With DD-RSH-CAM, we obtain for K on In's site in InAl3As4 (P-43m) (an ordered alloy) a lowest stable charge state of -2 e. Calculations on Ag_{Mo} in rhombohedral MoS2 with r2SCAN+rVV10 with HSE06 band edges (remark: a charge may not be stable; a lower state may be missing) yield a lowest stable charge state of -2 e.